r2SCAN molecular dynamics run on GaN (P63mc), recoiling N atom, wurtzite structure, bonded to 4 Ga, 192-atom cell at 0 K, kicked along [-1 0.57 0.43 0.55], 33° from pointing at a bonded neighbour, on a line that passes 1.1 Å from the Ga atom 1.6 Å ahead (remark: not checked against measurements) finished: stored energy E_stored of the relaxed displacement damage from a primary knock-on atom of 17.2 eV = 8.21 eV
r²SCAN run on WSe₂, W recoil, 2H, struck atom bonded to 6 Se, 150-atom supercell, T = 0 K, r2SCAN+rVV10 lattice, kick direction near 3° off [101̄0], 65° from pointing at a bonded neighbour, straight-line path 1.5 Å from the W atom 2.9 Å in front, one run after a 29.7 eV kick (remark: not checked against measurements) finished: total formation energy of the relaxed residual defects = 9.06 eV
HSE06 on r2SCAN geometries run on WS₂, S recoil, 2H stacking, CN = 3 (W), 150-atom cell, 0 K, cell parameters from r2SCAN+rVV10, launched in the [-1 0.04 0.96 0.42] direction, 4° off the nearest bond, miss distance 0.2 Å from the W atom 2.4 Å in front, one MD trajectory, 17.2 eV PKA (remark: not checked against measurements) finished: total formation energy of the relaxed residual defects = 6.65 eV
HSE06 on r2SCAN geometries run on AlF₃, F recoil, α-AlF₃, recoil atom with 2 Al neighbours, 176 atoms, 0 K, launched along [-0.74 -0.26 1 0.58] at 97° to the nearest bonded neighbour, passing 0.1 Å from the F atom 2.9 Å along the track, one 24.8 eV trajectory (remark: not checked against measurements) finished: total formation energy of the relaxed residual defects = 5.57 eV
HSE06 on r2SCAN geometries run on InGaAs₂, In recoil, CuAu-ordered zinc-blende lattice, recoiling atom coordinated by 4 As, 144-atom supercell at 0 K, launched roughly 3° away from [100] (56° from the nearest bonded neighbour), 1.9 Å impact parameter on the As atom 4.5 Å ahead, one trajectory, recoil energy 18.8 eV (remark: not checked against measurements) finished: total formation energy of the relaxed residual defects = 5.50 eV
r2SCAN molecular dynamics run on SiO₂, Si recoil, α-quartz prototype, PKA CN = 4 (O), N = 180 atoms, T = 0 K, v0 along [0.27 -1 0.73 -0.64], 49° to a PKA→neighbor bond, impact parameter b = 1.2 Å for O 3.3 Å downrange (remark: not checked against measurements) finished: stored energy E_stored of the relaxed displacement damage from a primary knock-on atom of 35.7 eV = 5.18 eV, stored energy E_stored of the relaxed displacement damage from a primary knock-on atom of 42.8 eV = 5.90 eV, stored energy E_stored of the relaxed displacement damage from a primary knock-on atom of 51.4 eV = 6.07 eV, stored energy E_stored of the relaxed displacement damage from a primary knock-on atom of 56.3 eV = 18.81 eV, stored energy E_stored of the relaxed displacement damage from a primary knock-on atom of 61.6 eV = 18.42 eV
r²SCAN run on AlSb (F4̄3m), Al recoil, PKA bonded to 4 Sb, 144-atom supercell, T = 0 K, recoil about 3° off [1̄1̄1̄] and 68° from the direction to a bonded neighbor, impact parameter 2.3 Å with the Sb atom 4.6 Å ahead, single trajectory at a PKA energy of 24.8 eV (remark: not checked against measurements; may depend on the cell's size, as an interstitial ended nearer an image of its vacancy; run without spin, though a magnetic state lies lower) finished: total formation energy of the relaxed residual defects = 4.77 eV
RPBE on r2SCAN geometries run on InGaZnO4, recoiling O atom, layered, Ga/Zn-ordered structure, axes b < a < c, bonded to 2 Ga and 2 Zn, 182-atom cell at 0 K, kicked along [0.73 1 0.09], 38° from pointing at a bonded neighbour, on a line that passes 0.5 Å from the O atom 3.2 Å ahead, one trajectory after a recoil of 15.7 eV (remark: not checked against measurements) finished: total formation energy of the relaxed residual defects = 5.27 eV
PBEsol on r2SCAN geometries run on GaP (F-43m), recoiling Ga atom, bonded to 4 P, 144-atom cell at 0 K, kicked about 3° off [110], 38° from pointing at a bonded neighbour, on a line that passes 0.2 Å from the Ga atom 3.9 Å ahead, one trajectory after a recoil of 14.3 eV (remark: not checked against measurements) finished: total formation energy of the relaxed residual defects = 5.57 eV
r²SCAN run on Sb2Te3, recoiling Sb atom, tetradymite structure, bonded to 6 Te, 140-atom cell at 0 K, at r2SCAN+rVV10's lattice, kicked along [-1 0.39 0.61 0.14], 19° from pointing at a bonded neighbour, on a line that passes 1.0 Å from the Te atom 2.8 Å ahead, one trajectory after a recoil of 20.6 eV (remark: not checked against measurements) finished: total formation energy of the relaxed residual defects = 1.00 eV
PBEsol on r2SCAN geometries run on GaSb (F-43m), recoiling Sb atom, bonded to 4 Ga, 144-atom cell at 0 K, kicked along [0.75 0.4 1], 54° from pointing at a bonded neighbour, on a line that passes 1.4 Å from the Sb atom 4.1 Å ahead, one trajectory after a recoil of 13.1 eV (remark: not checked against measurements) finished: total formation energy of the relaxed residual defects = 1.22 eV